DFT results

We ran r²SCAN on an O atom (neighbours Ga at 1.83 Å (which has 4 O), Ga at 1.93 Å (5 O), Ga at 1.99 Å (5 O); 2.71 Å from the defect) at an O vacancy (charge +2; the missing O was bonded to 1 In and 2 Ga; nearest metals In at 2.0 Å, Ga at 2.7 Å, Ga at 3.0 Å, Ga at 3.2 Å and Ga at 3.7 Å) in amorphous InGaZnO4 of low density (4.75 g/cm³) (remark: not checked against measurements; a learned potential made the glass; includes a lasting rearrangement of the glass; without the cell's charged background, about 0.2 eV higher per unit of positive charge; with the core hole its sign may differ) and found that its O 1s binding energy shift in the initial-state approximation, relative to the O mean in the pristine film is 0.02 eV and its O 1s binding energy shift without final-state effects, relative to the same atom in the absence of the defect is -0.54 eV.

When ZrO₂ + 6.25 at.% Ti (cation basis), orthorhombic Pbca, antipolar (clamped to the polar phase's (001) plane at -3% biaxial strain, in its own lowest orientation, one quasi-random Zr30Ti2O64 cell) is calculated with HSE06 on r2SCAN+rVV10 geometries (remark: not checked against measurements), the total energy difference with respect to the Pca2_1 ferroelectric film is -68.3 meV per formula unit.

When the aqueous cleavage of the B-O bond of B(OH)2-OB(OH)2 (a cluster model of B2O3) by OH⁻ (3 further explicit waters, etchant at 1 mol/L, an alternative to the lowest path found, associative path) is calculated with LC-ωPBE-D3(BJ)/SMD//B3LYP-D4 (remark: this method missed its lab check), the overall free-energy barrier ΔG‡ (25 °C, largest climb from the reactants or any earlier minimum) is 47.8 kJ mol⁻¹.

When cleavage through a sheet of Be on Rh sites in the (111) plane of Rh (space group Fm-3m) (4.0 Be per nm² or 1 per 4 primitive cells of the plane, neutral cell, cut between atomic planes 2.19 Å apart) is calculated with r2SCAN+rVV10 on r2SCAN geometries (remark: not checked against measurements), the relaxed work of separation W_sep (both surfaces combined) is 5.21 J/m^2.

When the aqueous cleavage of the Si-H bond of Si(OH)2F-H by OH⁻ (3 further explicit waters, etchant at 1 mol/L, associative path) is calculated with ωB97M-V/C-PCM//B3LYP-D4 (remark: this method missed its lab check), the overall free-energy barrier ΔG‡ (25 °C, largest climb from the reactants or any earlier minimum) is 46.4 kJ mol⁻¹ and the log₁₀(k_TST/s⁻¹) per bond (25 °C, [etchant] = 1 M) is 4.7.

When the reaction GeH4(g) → GeH3* + H* (dissociative adsorption) at the two atoms of one dimer (bare Si and bare Si) on clean Si(001)-2×1, strained by +3.0% in its plane (2.51 nm² cell) is calculated with RPBE//r2SCAN+rVV10 (remark: r2SCAN+rVV10 missed its lab check on barriers), the forward reaction barrier from the adsorbed state is 0.15 eV, the transition state energy with respect to the isolated reactants is 0.22 eV, the reverse activation energy is 2.07 eV and the effective energy barrier (largest climb from any state to any later state on the path) is 0.22 eV.

When a surface Hf atom (bonded to 6 O, and to N of the adsorbate; 3.0 Å below the adsorbate-free surface's top heavy atom) beside reacted Zr(NMe2)4 (turned into C8H25N4Zr (with H from the slab, on Hf and O)) on a-HfO₂ functionalized with OH at 6.7 groups/nm² (coverage 0.84 per nm²) is calculated with PBEsol ΔSCF on r2SCAN+rVV10 geometries (remark: its lab check passed, but had no case like this; one small patch, and a learned potential made the glass; other products may be lower; less sure for a transition metal in a compound), the Hf 4f7/2 core-level shift with respect to the substrate line is 0.30 eV.

When wurtzite GaN doped with 8.33% In on the cation sites (stress-free, one quasi-random Ga44In4N48 cell) is calculated with HSE (remark: this method missed its lab check), the calculated band gap E_g (counting any defect levels) is 2.90 eV.

We ran TASK on r2SCAN geometries on ZnO (P63mc) with Br on 6.25% of the O sites (2.6×10²¹ cm⁻³) (periodic array of neutral dopants, at the undoped r2SCAN lattice, no spin-orbit coupling) (remark: not checked against measurements) and found that its Fermi energy above the conduction band edge for jellium doping of the pure host to the same electron density is 1.741 eV.

When the gas-phase dissociation SiCl3(O2CH)⁻ → SiCl2(O2CH)⁻ + Cl is calculated with ωB97M-V//ωB97X-D3(BJ) (remark: not checked against measurements), the dissociation energy D_0 is 2.42 eV.

We ran transition-state theory on rev-vdW-DF2//r2SCAN+rVV10 on bis(ethylcyclopentadienyl)ruthenium adsorbed on a full inhibitor layer of butanethiol (bound by BuSH → C4H9S* + ½ H2; 5.9 per nm²), less one molecule per cell, on Mo(110) (clean surface) (1.54 nm² cell) (remark: not checked against measurements; with estimated vibrations) and found that its log10 of the molecular desorption rate constant in s⁻¹ at 150 °C is 12.2.

We ran r2SCAN+rVV10 on the reaction [C5H8N]* + Ru(EtCp)2 → EtCp* + [C5H8N]Ru(EtCp)* (Ru(EtCp)2 = bis(ethylcyclopentadienyl)ruthenium) at a full inhibitor layer of pentanenitrile (bound by BuCN → C5H8N* + ½ H2; 2.5 per nm²) on bare Ru(0001) (1.57 nm² cell) (remark: not checked against measurements; from a constrained structure, not a true saddle) and found that its TS energy relative to separated reactants is 3.50 eV and its transition-state energy relative to the adsorbed state is 4.45 eV.

When the reaction OH* + nPrCOOH → C4H7O2* + H2O (nPrCOOH = butanoic acid) on amorphous Al₂O₃ with 7.2 OH per 100 Å² of surface (1.11 nm² cell) is calculated with r2SCAN+rVV10 (remark: this method missed its lab check on barriers; one patch of a glass that a learned potential made; the slab has a lower form), the transition-state energy relative to the adsorbed state is 0.55 eV and the TS energy relative to separated reactants is -1.00 eV.

We ran r²SCAN on the P42/nmc tetragonal modification of Hf₀.₅Zr₀.₅O₂ (clamped to the polar phase's (111) plane at +1% biaxial strain, in its own lowest orientation, one quasi-random Hf16Zr16O64 cell) (remark: not checked against measurements) and found that its calculated band gap E_g is 4.82 eV.

When an In atom (with a share of the trapped electrons; neighbours O at 2.07, 2.13, 2.17 and 2.34 Å; nearest metal Ga at 2.88 Å; 1.51 Å from the defect) at an O vacancy (charge 0; the missing O was bonded to 2 In and 1 Ga; nearest metals In at 1.5 Å, In at 1.8 Å, Ga at 1.9 Å, Ga at 3.5 Å and In at 3.6 Å) in amorphous In-Ga oxide (In:Ga = 2:1) is calculated with r²SCAN (remark: such values missed their lab check, which had only other elements; a learned potential made the glass; the sign means little, as η is near 1), the indium-115 quadrupolar coupling C_Q is -203 MHz and the EFG tensor asymmetry is 0.80.

We ran r2SCAN on r2SCAN+rVV10 geometries on the (112̄0)-plane 180° domain wall of wz-Al₀.₆₆₇Y₀.₃₃₃N (the armchair inversion boundary, one random arrangement of 240 sites) (remark: not checked against measurements) and found that its domain wall energy per unit area is 202 mJ/m² and its average activation energy per unit wall area for moving a flat domain wall by one step is 171 mJ/m².

When the etch step CF4(g) → CF3 (on 1 O and 1 Ti) + F (on 1 Ti) (CF4 breaking its C-F bond) on bare anatase TiO₂ (001) slab (1.28 nm² cell) is calculated with r2SCAN+rVV10 (remark: not checked against measurements; a higher saddle may lie on the way; the saddle covers only a later part of the step; the saddle covers only part of the step), the reverse activation energy is 4.07 eV.

We ran r2SCAN+rVV10 on the band of the Si-O stretch of OH bonded to Si (mixed with the motion of the slab's own bonds; 4 modes per cell) at the reacting site before the step O-H* + Hf(NEtMe)4 → O-Hf(NEtMe)3* + HNEtMe on amorphous SiO2 with 4.1 OH per nm² (1.5 nm² cell) (remark: not checked against measurements; one small patch, and a learned potential made the glass) and found that its IR intensity per cell with the field normal to the surface is 270 km/mol.

We ran transition-state theory on ωB97M-V//PBE0-D3(BJ) on the gas-phase reaction TiHCl3 → TiCl2 + HCl (remark: not checked against measurements; spin-contaminated; the products need a change of spin) and found that its log10 of the high-pressure-limit rate constant in s⁻¹ at 200 °C is -7.9, its log10 of the high-pressure-limit rate constant in s⁻¹ at 300 °C is -4.0 and its log10 of the high-pressure-limit rate constant in s⁻¹ at 400 °C is -1.3.

We ran ωB97M-V//ωB97X-D3(BJ) on the appearance of O⁺ from gaseous IrO₃ under electron impact (co-products: IrO₂ + 2 e⁻) (remark: not checked against measurements; the double hybrid and the other functionals disagree) and found that its thermodynamic energy threshold E_thr at 0 K is 17.88 eV.

We ran r2SCAN-D4/SMD//B3LYP-D4 on the aqueous InCl₂(H₂O)-AsH₂ + H₃PO₄ reaction (In–As cleavage, InAs cluster model) (3 further explicit waters, etchant at 1 mol/L, a path on which the metal first binds the new group) (remark: this method missed its lab check; the metal has fewer neighbors than in many solids, so may react far more easily than its film; the metal may hold too few waters; ωB97M-V's barriers on metals are below measured ones) and found that its overall free-energy barrier ΔG‡ (25 °C, largest climb from the reactants or any earlier minimum) is 56.1 kJ mol⁻¹ and its log₁₀(k_TST/s⁻¹) per bond (25 °C, [etchant] = 1 M) is 3.0.

We ran RPBE//r2SCAN+rVV10 on the etch step (*Ge)(*Si)SiF2 + H(g) → (*Si)SiHF2 + *Ge• (H• breaking the Si-Ge back bond, from the Si side; once the site has reacted with 1 F2) on Si₀.₅Ge₀.₅(100)-(2×1), with one F on each dimer atom (at a site where one Si atom starts bonded to F at 1.59, F at 1.59, Si at 2.34, Ge at 2.38 Å, 1.22 nm² cell) (remark: not checked against measurements; its electronic state is in doubt; one random arrangement of the alloy) and found that its reaction energy referenced to the separated reactants is -1.34 eV.

We ran RPBE on the Cu(111)/bcc Ta(110) CSL heterointerface containing Cl (one solute atom per 0.78 nm², matched at 14:10 surface cells, rotated by 10.2°, Ta strained by 3.1% and -2.7%) (remark: the same calculation in r2SCAN missed its lab check; an idealized interface, with no sites tried inside the Ta; the conductor would break within itself first) and found that its Rice-Wang strengthening energy per solute atom (positive = strengthening, negative = embrittling), solute remaining on the Cu surface is -2.42 eV.

We ran PBE0-D3(BJ) on the gas-phase reaction AsH2(CF3) → AsH2 + CF3 and found that its reactant As-C distance to the leaving group is 2.006 Å, its cumulative Wiberg-Mayer bond order of the leaving ligand to the remaining fragment is 0.91, its relaxed force constant of the cleaved bond, before cleavage is 229 N/m, its sum of Bader atomic charges over the leaving ligand in the reactant is -0.39 e and its electronic dissociation energy to frozen fragments is 279 kJ mol⁻¹.

When the reaction [C2H2N3]* + Mo(CO)6 → [C2H2N3]Mo(CO)5* + CO at a full inhibitor layer of 1,2,4-triazole (bound by triazole + NH2* → C2H2N3* + NH3; 3.4 per nm²) on amorphous Si₃N₄ film surface with NH₂ and NH site densities of 4.3 and 4.3 nm⁻², respectively (1.16 nm² cell) is calculated with r2SCAN+rVV10 (remark: one patch of a glass that a learned potential made; the slab has a lower form), the QTAIM charge of the reacting N atom at the transition state is -1.23 e, the QTAIM charge of the reacting Mo atom at the transition state is 1.45 e and the QTAIM charge of the reacting C atom at the transition state is 1.14 e.

When WSi₂ (space group I4/mmm, no. 139) (C11b structure, in shear on (011) along [100], other stresses relaxed) is calculated with r²SCAN (remark: past the first instability in r2SCAN), the stored elastic energy under 17.5% shear deformation is 247.3 meV atom⁻¹, the stored elastic energy under 19.2% shear deformation is 287.8 meV atom⁻¹ and the stored elastic energy under 21% shear deformation is 325.6 meV atom⁻¹.

When a T-phase (P42/nmc) Hf₀.₅Zr₀.₅O₂ (001) film with 6 layers of metal ions and vacuum on both sides (indexed on a 3.6 × 3.6 × 5.2 Å cell, Hf and Zr in alternate planes, with 1 NH3 taken up on each face per 26 Å² cell) is calculated with r2SCAN+rVV10 (remark: not checked against measurements; the film left that phase as it relaxed, and what it became depends on the search), the mean surface M–(μ_4-O) bond distance is 2.21 Å and the average Bader charge on surface O atoms bonded to 4 cations is -1.36 e.

When a surface Al atom (bonded to 6 Ni and 2 Al, and to N of the adsorbate; 0.2 Å above the adsorbate-free surface's top heavy atom; one of 2 alike) beside intact adsorbed SiH(NMe2)3 on pristine NiAl(110) (coverage 1.08 per nm²) is calculated with r2SCAN+rVV10 (remark: at best metastable, as a reacted form is lower), the shortest Al-Ni bond distance is 2.50 Å, the maximum bond distance r_max(Al–Ni) is 2.71 Å, the smallest bond length d(Al–Al) is 2.87 Å, the longest Al–Al bond length is 2.88 Å and the Al–N bond length to the adsorbate is 2.28 Å.

We ran r2SCAN ΔSCF on an O atom (of a hydroxyl; neighbours Ga at 1.87 Å (which has 4 O), In at 2.17 Å (6 O); H at 1.016 Å; 1.02 Å from the defect) at interstitial H (charge +1; as a hydroxyl; nearest metals Ga at 2.3 Å, In at 2.5 Å, Ga at 2.7 Å, Ga at 2.8 Å and In at 3.1 Å) in amorphous In-Ga-O with In:Ga = 1:2 (remark: a learned potential made the glass; without the cell's charged background, about 0.2 eV higher per unit of positive charge) and found that its core-electron binding energy shift ΔCEBE of O 1s from the O mean in the defect-free film is 1.17 eV.

We ran HSE06 on r2SCAN+rVV10 geometries on centrosymmetric orthorhombic (Pbcn) Hf₀.₅Zr₀.₅O₂ with Al dopants on 3.12% and Ta dopants on 3.12% of the metal sites (stress-free, one quasi-random Hf15Zr15AlTaO64 cell) (remark: not checked against measurements) and found that its calculated band gap E_g (counting any defect levels) is 5.78 eV.

When the reaction CH3NCH* → CH3N* + CH* on Si-terminated CoSi2(111) precovered with 13.5 Si per nm² (1.12 nm² cell) is calculated with rev-vdW-DF2 (remark: the surface itself rearranges), the breaking C-N bond distance at the TS is 2.09 Å, the TS imaginary mode frequency with a frozen slab (absolute value) is 444 cm-1, the net Bader charge of the adsorbate at the transition state is -2.38 e and the zero-point vibrational energy correction to the forward reaction barrier is -0.06 eV.

We ran harmonic transition-state theory on RPBE//rev-vdW-DF2 on AlFI₂(ads) → AlI₂(ads) + F(ads) on RhAl(110) with mixed Al/Rh termination (remark: only an estimate, as no saddle converged) and found that its log10 γ at 300 °C, γ = reaction probability per gas-surface collision is 0.0.